Simulation summary

MACE-MPA-0 (machine-learned potential) predicts that the scandium ruthenium nickel carbide Sc<sub>2</sub>Ru<sub>3</sub>Ni<sub>3</sub>C<sub>2</sub> [P-4m2] (+2% isotropic strain within the (001) plane) has an energy difference ΔE with respect to the unstrained lattice of 10.56 meV per atom and an average in-plane normal stress (+ tensile, − compressive) of 6.411 GPa.
PET-OMAD-S (machine-learned potential) gives the Au-Cu-Sn compound AuCu<sub>2</sub>Sn [Pmmn] (+3.38% [001]/[010] shear strain) an energy difference ΔE with respect to the unstrained lattice of 1.288 meV per atom and a shear stress τ of 0.607 GPa.
PET-OMat-S (machine-learned potential) gives Al<sub>8</sub>BC<sub>5</sub> [R-3m] (+0.8% strain applied along the [0001] axis) an energy difference ΔE with respect to the unstrained lattice of 0.733 meV per atom and a stress along the uniaxial loading direction (positive for tension) of 2.447 GPa.
PET-MAD-S 1.6 (machine-learned potential) gives SnGe<sub>2</sub>Si<sub>3</sub>N<sub>8</sub> [Pm] (+2.4% isotropic strain within the (010) plane) an energy difference ΔE with respect to the unstrained lattice of 16.77 meV per atom and an average in-plane normal stress (+ tensile, − compressive) of 9.275 GPa.
SCAN gives cubic perovskite SrNbO3 [Pm-3m] (-2.4% biaxial strain in the (001) plane) (remark: doubtful: it includes the strain energy of another functional's geometry) an energy difference ΔE with respect to the unstrained lattice of 8.135 meV per atom.
EAM (force field) gives B2 CoAl [Pm-3m] (-0.5% biaxial strain in the (110) plane) an energy difference ΔE with respect to the unstrained lattice of 0.606 meV per atom and an average in-plane normal stress (+ tensile, − compressive) of -1.796 GPa.
PET-OMAD-S (machine-learned potential) gives TlInSeTe [Ima2] (+1% isotropic strain within the (010) plane) an energy difference ΔE with respect to the unstrained lattice of 0.940 meV per atom and an average in-plane normal stress (+ tensile, − compressive) of 0.499 GPa.
DFT-PBEsol gives a sheet of GeTe (germanium monotelluride) (-3% equibiaxial in-plane strain) an energy difference ΔE with respect to the unstrained lattice of 18.76 meV per atom and an avg. in-plane σ<sub>2D</sub> (tension > 0) of -2.474 N/m.